First-principles data

At the r2SCAN+rVV10 level, KCaSbI6 (P312) shows a volume of 44.0 Å³/atom. At the r2SCAN level, Hf4SiC2S (P-6m2) shows a states at the Fermi level of 0.38 per eV per atom. According to r2SCAN, IrAu2Sn6 (Immm) has a volume of 23.9 Å³/atom. According to r2SCAN+rVV10, PdAu3I8 (C2/m) has an electrons per atom (filled shells, Pd 4d) of 9.1, a band centre from the Fermi level (filled shells, Pd 4d) of -2.64 eV, an electrons per atom (filled shells, Au 5d) of 9.6, a band centre from the Fermi level (filled shells, Au 5d) of -4.03 eV, an electrons per atom (filled shells, I 5p) of 5.2 and a band centre from the Fermi level (filled shells, I 5p) of -3.01 eV. At the r2SCAN level, LaPt3P (I4mm) shows a shear modulus of 61.7 GPa, a Young's modulus of 165 GPa, a Poisson ratio of 0.34, a density of 13.7 g/cm³, a hydrostatic bulk modulus of 167 GPa and a universal anisotropy index of 0.07. At the r2SCAN level, K2SrTh2Mo6O24 (P-1) shows an electrons per atom (filled shells, Mo 4d) of 3.3, a band centre from the valence band top (filled shells, Mo 4d) of -4.13 eV, an electrons per atom (filled shells, O 2p) of 4.8 and a band centre from the valence band top (filled shells, O 2p) of -2.30 eV. According to r2SCAN+rVV10, C10H8N4O6V (P21) has an electron density of states mass of 6.2 m_e, an effective density of conduction states at 300 K of 3.8e+20 per cm³, a distance to the next conduction band of its spin of 0.00 eV, a distance to the conduction bottom of the other spin of 0.26 eV, a hole density of states mass of 17 m_e and an effective density of valence states at 300 K of 1.7e+21 per cm³. According to r2SCAN, Zr3Ni4Ge4 (Immm) has an electrons per atom (filled shells, Zr 4d) of 3.1, a band centre from the Fermi level (filled shells, Zr 4d) of -2.77 eV, an electrons per atom (filled shells, Ni 3d) of 8.9, a band centre from the Fermi level (filled shells, Ni 3d) of -2.29 eV, an electrons per atom (filled shells, Ge 4s) of 1.3 and a band centre from the Fermi level (filled shells, Ge 4s) of -9.69 eV.